DFT results

TiOsCoGa (space group F-43m) by HSE06 hybrid DFT => longitudinal speed of sound in a polycrystal 6.043 km/s, transverse speed of sound in a polycrystal 3.458 km/s, elastic Debye temperature 484.8 K
rubidium potassium palladium carbide (RbKPdC2) (space group P3m1) by MACE-MPA-0 (machine-learned potential) => formation energy -0.04 eV/atom
Cu2SnSb (space group R-3m) by BEEF-vdW => volume 20.7 Å³/atom
Cd2Zn4S2TeSe3 (space group C2) by DFT (PBEsol) => mean electron effective mass 0.09 m_e
cesium copper arsenide (Cs3Cu3As2) (space group R-3m) by DFT (PBEsol) => hole mass (harmonic mean over directions) 0.929 m_e, shear modulus (Hill average) 8.04 GPa, Young's modulus (Hill average) 21.58 GPa, elastic constant C11 34.78 GPa, elastic constant C12 12.07 GPa, elastic constant C13 17.50 GPa
Mg2TaN3 (space group Cmc21) by r2SCAN meta-GGA => density 5.705 g/cm³, mean distance to the nearest neighbour 1.974 Å, lattice constant a 10.12 Å, lattice constant b 5.941 Å, lattice constant c 5.257 Å, shortest distance from Ta to another atom 1.903 Å
hafnium vanadium nitride (Hf3VN4) (space group Pmmm) by r2SCAN meta-GGA => density 11.93 g/cm³, mean distance to the nearest neighbour 2.222 Å, lattice constant a 3.184 Å, lattice constant b 4.467 Å, lattice constant c 6.288 Å, mean distance from the V site to its 6 nearest neighbours 2.232 Å
rubidium technetium fluoride (RbTcF6) (space group Fm-3m) by SevenNet-0 (machine-learned potential) => shear modulus (Hill average) 4.45 GPa, Young's modulus (Hill average) 11.88 GPa, elastic constant C11 31.30 GPa, elastic constant C12 2.37 GPa, elastic constant C44 1.44 GPa, Poisson's ratio (Hill average) 0.335
zinc bismuth telluride (ZnBi2Te) (space group R3m), on the lattice of ZnSb2Te by HSE06+D3(BJ) => calculated band gap 0.24 eV
In2AlPSb2 (space group Cm) by HSE06 hybrid DFT (remark: without LO-TO splitting) => highest zone-center phonon frequency 410 cm-1
Ba2CN2I2 (space group C2/m) by r2SCAN meta-GGA (remark: doubtful) => mean electron effective mass 0.90 m_e
magnesium cadmium telluride (MgCdTe2) (space group R3m), -3% uniaxial strain along [0001], other dimensions held by HSE06 hybrid DFT => calculated band gap 2.19 eV